First-principles data

With HISS, we obtain for hcp Er a density of states within about 0.2 eV of the Fermi energy of 0.663 states/eV per atom, a spin polarization near EF of -9.89 % and a largest local spin magnetic moment μ_spin of 2.102 μB. Experimentally, it has an ordered moment of 9 μB (hcp, for Er, neutron diffraction).

With r2SCAN, we obtain for a substitutional Hg impurity at the Cd site (site 5 of 5) in Cd₈Se₃Te₅ (Cm) (substituted fraction x = 1/16) a substitution energy of 0.83 eV.

With MACE-MPA-0 (machine-learned potential), we obtain for a substitutional Cl impurity at the Te site in SnZnAg₂S₃Te (P1) (substituted fraction x = 1/5) a substitution energy of -0.85 eV.

With WC, we obtain for a substitutional Pb impurity at the Ag site (5-fold site) in Cr₂Ag₂O₇ (P1̄) (substituted fraction x = 1/8) a net spin magnetisation per cell of 1 μB and a largest local spin magnetic moment μ_spin of 0.655 μB.